Computed values

Task: estimate the r²SCAN result for the O-site F dopant in a-InGaZnO4 (on O site, pre-defect bond distances to Ga/Zn/In = 1.82/2.01/2.11 Å) (remark: a learned potential made the glass; not checked against measurements; one site in one model).
Answer: incorporation energy of ½F2 into the O vacancy (initial charge 0, final charge +1, Fermi energy at the CBM, negative if exothermic) -4.43 eV and incorporation energy of ½F2 into the O vacancy (initial charge +2, final charge +1, Fermi energy at the CBM, negative if exothermic) -4.61 eV